Simulation summary

## Ge1 Sb2 Sc2 Se7 (#164)
vdW-DF-C09 results
electron band mass: 0.31 m₀

## Ge2 S1 Se1 (#14)
LDA (VWN) results
electron band mass: 0.25 m₀

## Li1 Na1 Nb1 O6 Ta1 (#146), +0.75% biaxial strain in the (0001) plane
vdW-DF-cx results
electron band mass: 1.02 m₀

## Ge3 O8 Si1 (#10), at 10 GPa
DFT (PBEsol) results
electron band mass: 0.32 m₀

## olivine lithium manganese phosphate
DFT (PBE) results
remark: doubtful
electron band mass: 5.10 m₀

## Al2 Ga1 N7 Sc4 (#107)
LAK results
electron band mass: 0.32 m₀

## CaPb2Zr3O9 (P4mm)
optB88-vdW results
electron band mass: 0.46 m₀

## Cd3 Pb1 Se2 Te2 (#8)
PBE+D3(BJ) results
electron band mass: 0.23 m₀

## β-sodium disulfide
DFT (PBEsol) results
electron band mass: 0.44 m₀

## MgCl2 (P42/mnm)
PW91 results
electron band mass: 0.37 m₀

## As1 Br1 Cd1 Sr1 (#25)
TASK results
electron band mass: 0.30 m₀

## Ba2 Bi1 O6 Ta1 (#38)
DFT (PBE) results
remark: doubtful
electron band mass: 1.09 m₀

## La2ZnTiO6 (lanthanum zinc titanate) (#148), -1% biaxial strain in the (0001) plane
DFT (PBEsol) results
remark: doubtful
electron band mass: 3.25 m₀

## P4 Si2 Sr3 (#15), on the lattice of Sr3Si2As4
DFT (PBEsol) results
electron band mass: 0.42 m₀

## S1 Sb2 Se1 Te1 (#160), +1.5% biaxial strain in the (0001) plane, other dimensions held
GLLB-SC results
electron band mass: 0.36 m₀

## Nb1 O6 Pb2 Sb1 (#25)
vdW-DF-cx results
electron band mass: 0.47 m₀

## RbLiCd2Cl6 (P4/mmm), at 3 GPa
PW91 results
electron band mass: 0.25 m₀

## Ga4 S1 Se7 Tl4 (#156)
r2SCAN+D3(BJ) results
electron band mass: 0.08 m₀

## Pb2ZrTiO6 (PZT 50/50) (#38), +2% uniaxial strain along [100]
DFT (LDA) results
remark: doubtful
electron band mass: 0.45 m₀

## Ga2AlSbAs2 (Cm), -1% biaxial strain in the (001) plane
DFT (r2SCAN) results
remark: doubtful
electron band mass: 0.08 m₀

## MgCdGa4O8 (F-43m)
WC results
electron band mass: 0.22 m₀

## Bi4 Ge1 Sn1 Te8, atomically thin sheet
DFT (LDA) results
electron band mass: 0.10 m₀

## S7 Se1 Sn4 (#160)
DFT (PBEsol) results
electron band mass: 0.38 m₀

## La1 O8 Sc1 Ta2 (#8)
DFT (PBEsol) results
remark: doubtful
electron band mass: 1.51 m₀

## Ge2SiN4 (R3m), +1.5% biaxial strain in the (0001) plane, other dimensions held
DFT (PBE) results
electron band mass: 0.40 m₀

## Bi2 Se1 Te2, atomically thin sheet, +3% biaxial strain in its plane
DFT (LDA) results
electron band mass: 0.08 m₀

## Al1 In1 Mg1 O4 (#160)
DFT (PBE) results
electron band mass: 0.30 m₀

## NaAuO (Cmme)
DFT (PBE) results
electron band mass: 0.89 m₀

## Re1 S4 Tl1 (#141)
DFT (PBE) results
electron band mass: 0.75 m₀

## Al1 B1 N2 (#156)
PBE+D2 results
electron band mass: 0.50 m₀

## Ge1 Sc2 Se2 Te2 (#119), -1% biaxial strain in the (001) plane
DFT (r2SCAN) results
electron band mass: 0.48 m₀

## α-Sr3P2O8 (#166)
DFT (PBE) results
electron band mass: 0.45 m₀